Compound & Case & Theory & Remark & Result \\
\hline
unsupported (101) slab of rutile TiO$_{2}$ (space group P42/mnm) containing 6 cation layers & (2×1) surface cell of 50 Å², 5 HF adsorbed per side & r2SCAN+rVV10 & not checked against measurements & mean cation Bader charge in cation layer 1 (counted from the surface, mean of both faces) 2.40 e; mean cation Bader charge in cation layer 2 (counted from the surface, mean of both faces) 2.37 e; mean cation Bader charge in cation layer 3 (counted from the surface, mean of both faces) 2.36 e \\
substrate-free ZrO$_{2}$ film 6 cation layers thick, cut parallel to the (001) plane of the antipolar Pbca crystal & clean surfaces, biaxial strain ε = -1.5%, indices of the 10.1 × 5.3 × 5.1 Å bulk cell & r2SCAN+rVV10 & not checked against measurements & mean cation Bader charge in cation layer 1 (counted from the surface, mean of both faces) 2.59 e; mean cation Bader charge in cation layer 2 (counted from the surface, mean of both faces) 2.67 e; mean cation Bader charge in cation layer 3 (counted from the surface, mean of both faces) 2.68 e \\
unsupported (0001) nanosheet of 3 cation layers taken from the wurtzite polymorph of AlN (P6_3mc) & 2×2 cell (33 Å²), adsorbed ion pairs at 3 per cell, F⁻ on the positive face, H⁺ on the negative face & r2SCAN+rVV10 & not checked against measurements & mean cation Bader charge in cation layer 1 (counted from the polarization's positive face) 2.44 e; mean cation Bader charge in cation layer 2 (counted from the polarization's positive face) 2.41 e; mean cation Bader charge in cation layer 3 (counted from the polarization's positive face) 2.41 e \\
substrate-free film of 9 cation planes cut parallel to (110) from a halite-type MgO crystal (Fm-3m) & adsorbate-free & r2SCAN+rVV10 & not checked against measurements & mean cation Bader charge in cation layer 1 (counted from the surface, mean of both faces) 1.65 e; mean cation Bader charge in cation layer 2 (counted from the surface, mean of both faces) 1.66 e; mean cation Bader charge in cation layer 3 (counted from the surface, mean of both faces) 1.67 e; mean cation Bader charge in cation layer 4 (counted from the surface, mean of both faces) 1.67 e; mean cation Bader charge in cation layer 5 (counted from the surface, mean of both faces) 1.67 e \\
free-standing (112) slab of tetragonal (P42/nmc) HfO$_{2}$ with 8 cation layers & indices for (a, b, c) = (3.6, 3.6, 5.2) Å, 1 H$_{2}$O(ads) per 36 Å² on each side & r2SCAN+rVV10 & not checked against measurements; it may have no barrier to the lower form; sensitive to the arrangement of H; only metastable & mean cation Bader charge in cation layer 1 (counted from the face with the higher vacuum level) 2.63 e; mean cation Bader charge in cation layer 2 (counted from the face with the higher vacuum level) 2.64 e; mean cation Bader charge in cation layer 3 (counted from the face with the higher vacuum level) 2.68 e; mean cation Bader charge in cation layer 4 (counted from the face with the higher vacuum level) 2.66 e; mean cation Bader charge in cation layer 5 (counted from the face with the higher vacuum level) 2.67 e; mean cation Bader charge in cation layer 6 (counted from the face with the higher vacuum level) 2.68 e \\
slab model of the monoclinic Hf$_{0.5}$Zr$_{0.5}$O$_{2}$ ($\bar{1}$11) surface (P21/c, free-standing, 5 cation layers) & Hf planes alternating with Zr planes, HF coverage: 1 per 44 Å² cell on each face & r2SCAN+rVV10 & not checked against measurements; sensitive to the arrangement of H & mean cation Bader charge in cation layer 1 (counted from the face with the higher vacuum level) 2.66 e; mean cation Bader charge in cation layer 2 (counted from the face with the higher vacuum level) 2.67 e; mean cation Bader charge in cation layer 3 (counted from the face with the higher vacuum level) 2.66 e; mean cation Bader charge in cation layer 4 (counted from the face with the higher vacuum level) 2.67 e; mean cation Bader charge in cation layer 5 (counted from the face with the higher vacuum level) 2.66 e \\
unsupported (10$\bar{1}$0) nanosheet of 8 cation layers taken from the wurtzite polymorph of GaN (P6_3mc) & adsorbate-free & r2SCAN+rVV10 & not checked against measurements & mean cation Bader charge in cation layer 1 (counted from the surface, mean of both faces) 1.57 e; mean cation Bader charge in cation layer 2 (counted from the surface, mean of both faces) 1.61 e; mean cation Bader charge in cation layer 3 (counted from the surface, mean of both faces) 1.62 e; mean cation Bader charge in cation layer 4 (counted from the surface, mean of both faces) 1.62 e \\
isolated slab of 10 cation layers cut parallel to the (010) plane of β-Ga$_{2}$O$_{3}$ (space group C2/m) & clean surfaces, biaxial strain ε = +2%, indices of the 12.2 × 3.0 × 5.8 Å bulk cell & r2SCAN+rVV10 & not checked against measurements & mean cation Bader charge in cation layer 1 (counted from the surface, mean of both faces) 1.88 e; mean cation Bader charge in cation layer 2 (counted from the surface, mean of both faces) 1.91 e; mean cation Bader charge in cation layer 3 (counted from the surface, mean of both faces) 1.95 e; mean cation Bader charge in cation layer 4 (counted from the surface, mean of both faces) 1.95 e; mean cation Bader charge in cation layer 5 (counted from the surface, mean of both faces) 1.95 e \\
freestanding (001)-oriented film of θ-phase Al$_{2}$O$_{3}$ (C2/m, 6 cation layers thick) & hkl for a 11.8 × 2.9 × 5.6 Å cell, 2×1 in-plane cell, +2 HF per face per 34 Å² & r2SCAN+rVV10 & not checked against measurements & mean cation Bader charge in cation layer 1 (counted from the surface, mean of both faces) 2.51 e; mean cation Bader charge in cation layer 2 (counted from the surface, mean of both faces) 2.50 e; mean cation Bader charge in cation layer 3 (counted from the surface, mean of both faces) 2.50 e \\